compound & symmetry & system & theory & remark & result \\
\hline
GaN & - & Zn$_{\mathrm{Ga}}$–F$_{\mathrm{N}}$, charge 0, spin 1/2, about C1 symmetry, nucleus: Ga with 4 N at 1.94 to 1.95 Å, 3.16 Å from the atom with the most spin & PBEsol on HSE06 geometries & this charge is never the stable one; the isotropic part lacks core polarization & Fermi contact term for ⁶⁹Ga 89.3 MHz; b(⁶⁹Ga) (axial hf term, A∥ = a + 2b) 2.95 MHz \\
N on O's site near the interface of amorphous Al2O3 on amorphous InGaZnO4 & - & 6.6 Å into the amorphous InGaZnO4 from interface 2, at a site bonded to 2 Ga + 1 In + 1 Zn & HSE06 & one site in one model; includes a wider rearrangement of the stack; not converged with the cell's size; an unsure charge correction; its depth differs with its charge; this method missed its lab check & U_eff = E(q+1) + E(q−1) − 2E(q) at q = +3 -0.47 eV; U_eff = E(q+1) + E(q−1) − 2E(q) at q = +2 -0.34 eV; U_eff = E(q+1) + E(q−1) − 2E(q) at q = +1 -0.06 eV \\
monoclinic ZrO$_2$ & - & N$_{\mathrm{O}}$–N$_{\mathrm{O}}$, charge state +3, total spin 1/2, O sites with CN = 3 (avg. O–Zr 2.09 Å) and CN = 3 (avg. 2.09 Å), point group ≈ C1 & DD-PBE0 on HSE06 geometries & - & net spin magnetization summed over all N sites 0.77 electrons; net spin magnetization summed over all O sites 0.11 electrons; net spin magnetization summed over all Zr sites 0.12 electrons \\
zirconium diffusion along the CSL heterointerface of Cu(111) and Ru(0001) & - & 13:12 coincidence cell, rotation angle 16.1°, Ru strained by -2.7% and -2.7% & r2SCAN & this method missed its lab check; an idealized interface & activation energy for diffusion along [-101] (including any defect formation energy) 1.63 eV; activation energy for diffusion along [1-21] (including any defect formation energy) 1.63 eV; activation energy difference relative to bulk diffusion, along the easiest direction 0.07 eV; segregation-corrected activation energy difference, Q$_{gb}$ + E$_{seg}$ − Q$_{bulk}$ (easiest direction) -1.07 eV \\
fluorinated (110) face of rutile-phase SnO$_2$ carrying 9.3 fluorine atoms per square nanometer & - & reaction Sn* + 4 F* + 2 HI(g) → Sn vacancy + SnF2I2(g) + 2 HF(g) at a top Sn atom (originally bonded to 5 O and 1 F), 1.29 nm^2 surface supercell & ωB97M-V//r²SCAN+rVV10 & r2SCAN+rVV10 missed its lab check on which materials etch; sensitive to the slab's thickness & total reaction energy per atom removed 4.58 eV \\
monoclinic ZrO$_2$ (P21/c) alloyed with Ba and Mo at 3.12% and 3.12% of the metal sites, respectively & - & zero external stress, random alloy modelled by one Zr$_{30}$BaMoO$_{64}$ SQS & PBEsol & not checked against measurements & average high-frequency dielectric constant ε$_∞$ 5.48 \\
aqueous Si-N scission of Si(NHSiH$_3$)(NH$_2$)$_2$-NH$_2$ (SiN cluster model) by 2 HF & - & 3 extra explicit H2O, [preassociated etchant] = 1 M, associative mechanism & LC-ωPBE-D3(BJ)/SMD//B3LYP-D4 & this method missed its lab check & Gibbs free energy of the product complex relative to the separated reactants at 25 °C -128.9 kJ mol⁻¹ \\
wurtzite AlN alloyed with Mg and Hf at 8.33% and 8.33% of the cation sites, respectively & - & (0001) film, -1% biaxial strain, Al$_{40}$Mg$_4$Hf$_4$N$_{48}$ SQS cell, homogeneous polarization switching via the h-BN-like structure & r²SCAN+rVV10 & - & V/N$_{cation}$ at the transition state 19.33 Å3; axial ratio c/a of the saddle-point configuration 1.443; theoretical E$_g$ (at the transition state) 2.34 eV \\
SiHBr on (010)-oriented ScSi with a mixed Sc/Si terminating layer (crystal axes chosen so that c < a < b) & - & - & r²SCAN+rVV10//rev-vdW-DF2 & the same calculation in rev-vdW-DF2 missed its lab check; some starts fell apart, so it may be short-lived & formation energy w.r.t. SiH$_4$(g) + HBr(g) + H$_2$(g) -1.69 eV \\
WC & P-6m2 & Pt solute, chemical-potential range limited by precipitation of the pure elements or by vacancies forming spontaneously, without other compounds as competing phases & r2SCAN & not checked against measurements & activation energy for interstitial diffusion at equilibrium under W-rich conditions, referenced to the most stable site 10.46 eV; activation energy for interstitial diffusion at equilibrium under C-rich conditions, referenced to the most stable site 10.92 eV \\
quartz-type GeO$_2$ & - & point defect V$_{\mathrm{O}}$, μ$_{tot}$(q = +1) = 1 μB, μ$_{tot}$(q = 0) = 0 μB, q = +1 in a metastable atomic configuration & HSE06 & one charge is never the lowest (negative U); such barriers missed their lab check, and real ones can be far lower & electron capture barrier from Marcus theory (initial charge state +1) 1.37 eV; classical thermal barrier for hole capture from the 1D configuration-coordinate model, starting charge state 0 0.00 eV; ΔE$_b$ for h⁺ capture (Marcus), initial charge state 0 0.01 eV \\
hydroxylated β-Ga2O3(010), with 5.8 terminal OH and 5.8 bridging OH per nm² & - & C atom (in C4H10AlO; bonded to H, O and 2 C) of the adsorbed product of the step O-H* + AlMe2(OiPr) → O-AlMe(OiPr)* + CH4, coverage 0.73 per nm² & r²SCAN+rVV10 & the product may have lower forms & internuclear distance of the carbon-hydrogen bond 1.09 Å; internuclear distance of the carbon-oxygen bond 1.46 Å; interatomic distance between bonded C atoms 1.52 Å; vertical position with respect to the top non-H surface atom prior to adsorption 1.0 Å \\
gallium zinc oxide (amorphous, 1 Ga per 5 Zn) & - & Zn atom (bonded to 3 O and 1 H; to 4 O without the defect; 1.79 Å from the defect) at an O vacancy holding one H (charge +1; as H on metal; the missing O was bonded to 5 Zn; nearest metals Zn at 1.9 Å, Zn at 2.3 Å, Zn at 2.3 Å, Zn at 2.4 Å and Zn at 2.7 Å) & LAK on r²SCAN geometries & such values missed their lab check; a learned potential made the glass & ⁶⁷Zn quadrupolar coupling constant C_Q 26.0 MHz \\
amorphous In-Ga-Zn oxide (In:Ga:Zn = 5:1:6) & - & In atom (bonded to 5 O at 2.10 to 2.22 Å), defect-free, quenched sample 7 & r2SCAN & such values missed their lab check, which had only other elements; a learned potential made the glass & indium-115 quadrupolar coupling C_Q 159 MHz; EFG tensor asymmetry 0.75 \\
monoclinic HfO$_2$ (-111) slab, initially bare and then modified by exchanging O for 2 Cl (0.8 per nm²) & - & recoil ejection of HfCl from the surface, HfCl (bridging ligands included) given a 19.76 eV kick normal to and out of the surface, 6 Hf-O and 1 Cl-Hf bonds to the surface, Hf lying 2.45 Å below the top atom, 1.31 nm² lateral cell, 0 K, one MD run & r²SCAN molecular dynamics & - & potential energy gain after 115.48 fs 11.11 eV; potential energy gain after 136.21 fs 12.03 eV; potential energy gain after 161.86 fs 11.93 eV; potential energy gain after 194.52 fs 13.92 eV; potential energy gain after 226.91 fs 14.08 eV; potential energy gain after 256.91 fs 13.36 eV \\
4H-SiC & - & point defect P$_{\mathrm{i}}$, polytype 4H, total charge Q = +1 & PBEsol (partly with r²SCAN force constants) + T-matrix & not checked against measurements; the defect's scattering is probably a little low; a charged defect's resonance can depend on the cell's size; from a small supercell, whose images affect the defect strongly & lowest frequency of resonant phonon scattering, identified from phase shifts, sharp or broad 4.9 THz \\
TiAl & P4/mmm & L1_0 phase at a negative pressure of −2 GPa held constant, pulled along [001], all other stresses relaxed, stress and strain referred to the dilated cell & r2SCAN & - & relative change in volume ΔV/V$_0$ under 1% tensile strain 0.4 %; relative change in volume ΔV/V$_0$ under 2.5% tensile strain 1.0 % \\
cubic ZnO (100) slab model (rock salt, Fm-3m, 8 cation layers, no substrate) & - & 2×2 lateral supercell (A = 36 Å²), top and bottom surfaces each carrying 2 HF & r²SCAN+rVV10 & not checked against measurements; sensitive to the arrangement of H & size of the vacuum-level shift from one face to the other 0.01 eV; shift in bulk-based ionization potential from the bare-slab value (averaged over both surfaces) -1.01 eV \\
HfB2 & P6/mmm & Nb on Hf's site, rich limits set by the pure elements or spontaneous vacancies, ignoring other compounds & r2SCAN & not checked against measurements; may not be converged with the cell's size & Nb impurity formation energy in the Hf-rich limit, referenced to bulk Nb 0.89 eV; Nb impurity formation energy in the B-rich limit, referenced to bulk Nb -2.32 eV \\
TiSi$_2$ & Cmcm & boron trapped by the titanium vacancy, nearest neighbours of B: 3 Si, 3 Ti, off-lattice Si, with vacancy formation, α-rhombohedral B reference, extracted Ti to elemental Ti & r2SCAN & not checked against measurements & E$_{sol}$ (no ZPE) 4.47 eV \\
amorphous In-Ga-Zn-O (In:Ga:Zn = 2:1:3) & - & O atom (of those within 4 Å) whose 1s level changes most at an O vacancy (charge 0) & LAK with a full core hole on r²SCAN geometries & such values missed their lab check; a learned potential made the glass; some sites may ionize in a larger cell; some sites include a lasting rearrangement of the glass & O K-edge onset shift relative to the same atom without the defect, averaged over the 3 sites bonded to 2 In and 1 Ga -0.26 eV; O K-edge onset shift relative to the same atom without the defect, averaged over the 4 sites bonded to 2 In and 2 Zn -0.57 eV; per-atom defect-induced shift of the O K-edge onset, averaged over the 5 O sites coordinated by 1 In, 1 Ga and 2 Zn -0.20 eV; first-moment (centroid) shift ΔE of the O K-edge absorption versus the same atom in the defect-free host, mean for 27 sites -0.09 eV; shift in the centre of gravity of the O K-edge absorption with respect to the same atom in the absence of the defect, minimum across 27 sites -0.46 eV; O K-edge absorption centroid shift relative to the same atom without the defect, maximum over 27 sites 0.13 eV \\
α-Al$_2$O$_3$ & - & H$_{\mathrm{i}}$–Zn$_{\mathrm{Al}}$, μ$_{tot}$(q = 0) = 0 μB, μ$_{tot}$(q = -1) = 1 μB, q = 0 in a metastable atomic configuration & r2SCAN & one charge is never the lowest (negative U) & mass-weighted atomic displacement between the relaxed 0 and -1 charge states 2.74 amu^½ Å; largest atomic displacement between the 0 and -1 charge states 1.00 Å \\
NbAl$_3$ & I4/mmm & D0₂₂, uniaxial deformation normal to (001) with the transverse lattice clamped & r2SCAN & - & min. phonon freq. (12% tensile strain, small-supercell q-points, excl. Γ acoustic modes, imaginary if < 0) 2.79 THz; min. phonon freq. (15% tensile strain, small-supercell q-points, excl. Γ acoustic modes, imaginary if < 0) 1.62 THz \\
β-Si3N4(0001) with 6.0 NH2 and 6.0 NH per nm² & - & band of the C-H stretch of CH2 bonded to C and N (mixed with the C-H stretch of CH3 bonded to N; the lower in wavenumber of 2 such; 4 modes per cell) at the reacting site after the step N-H* + Hf(NEtMe)4 → N-Hf(NEtMe)3* + HNEtMe, 1.5 nm² cell & r²SCAN+rVV10 & such values missed their lab check in r2SCAN+rVV10; the product may have lower forms & ω$_{harm}$ (lowest mode of the band) 2861 cm^-1; harmonic wavenumber of the highest mode in the band 2907 cm^-1 \\
the second transition state in the aqueous cleavage of the Si-O bond of Si(OH)2F-OSiH3 (a cluster model of SiO2) by F⁻ & - & 4 further explicit waters, etchant at 1 mol/L, associative path; at this point: Si-O breaks & B3LYP-D4/C-PCM & - & Si–O_LG distance (LG: leaving group) 2.614 Å; magnitude of the unstable-mode frequency 105 cm^-1 \\
gallium zinc oxide (amorphous, 1 Ga per 2 Zn) & - & Zn atom (bonded to 4 O; 3.77 Å from the defect) at an O vacancy holding two H (charge 0; as two H on metals; the missing O was bonded to 4 Zn; nearest metals Zn at 1.6 Å, Zn at 1.8 Å, Zn at 2.3 Å, Zn at 2.6 Å and Zn at 3.4 Å) & HSE06 on r²SCAN geometries & such values missed their lab check; a learned potential made the glass & ⁶⁷Zn quadrupolar coupling constant C_Q -26.1 MHz \\
indium gallium oxide (amorphous, 3 In per 1 Ga) & - & O atom (neighbours In at 2.03 Å (which has 4 O), In at 2.18 Å (5 O), In at 2.20 Å (5 O); 2.93 Å from the defect) at an O vacancy (charge +1; the missing O was bonded to 2 In and 1 Ga; nearest metals Ga at 1.7 Å, In at 2.3 Å, In at 2.4 Å, In at 3.1 Å and Ga at 3.5 Å) & r2SCAN & not checked against measurements; a learned potential made the glass; this form is never the stable one in HSE06 & one-third of the trace of the ¹⁷O hyperfine tensor -35.9 MHz; ¹⁷O hyperfine tensor eigenvalue closest to zero -24.9 MHz; principal ¹⁷O HFCC (middle in magnitude) -25.6 MHz; ¹⁷O HFC tensor principal value of greatest magnitude -57.2 MHz \\
the reaction NH3* → NH2* + H* on Ru(10-15) precovered with 1.2 dmbd per nm² & - & 1.69 nm² cell, dmbd: 2,3-dimethylbutadiene & RPBE//rev-vdW-DF2 & - & intrinsic activation energy of the surface step, from the adsorbed reactant 0.85 eV; reverse barrier referenced to the products adsorbed separately 1.51 eV \\
Ta$_2$N & P-31m & Cr solute, chemical-potential range limited by precipitation of the pure elements or by vacancies forming spontaneously, without other compounds as competing phases & optB86b-vdW on r²SCAN geometries & the same calculation in r2SCAN missed its lab check & Ta-rich equilibrium activation enthalpy of diffusion via V_Ta, with its most stable site as the zero of energy 5.28 eV; activation energy for Ta-vacancy-mediated diffusion at equilibrium under N-rich conditions, referenced to the most stable site 3.74 eV \\
B/P co-doped amorphous silica (3 B and 2 P per 14 Si, Si$_{28}$B$_6$P$_4$O$_{75}$ supercell) & - & reaction P-O + HCl → P-Cl + H-O of one molecule with one P-O bond, at the TS of one bond taken as typical, 1.57 Å long, attacked P 4-fold coordinated by O, leaving O attached to 1 P and 1 Si at 123° from the bond & r²SCAN+rVV10 & the glass is a bond-switching model & net Bader charge of the phosphorus atom under attack 3.50 e; Bader charge on the leaving O atom -1.48 e; net Bader charge on the reacting molecule's Cl -0.58 e; AIM charge on the hydrogen atom being transferred 0.64 e \\
O vacancy near the interface of La-doped HfO$_2$/SiO$_2$ on Si(001) & - & 1.8 Å into the amorphous HfO2 from interface 2, the first interface of SiO2 with HfO2, total charge 0, reaction: among the atoms of the O vacancy + H2, a step that breaks La-H, Hf-H and Hf-H and forms La-H, Hf-H and Hf-H & RPBE & one path at one site in one model; not checked against measurements & energy of the final state relative to the initial state 0.00 eV \\
zinc-blende GaAs & F-43m & Pd on Ga's site, net spin 3 μB at charge 0 and 2 μB at charge -1 & HSE06 & the spin is unsure; such values missed their lab check & FWHM at 0 K of the luminescence from electron capture by a centre of charge 0 0.10 eV; emission FWHM at 0 K for hole capture in charge state -1 0.11 eV \\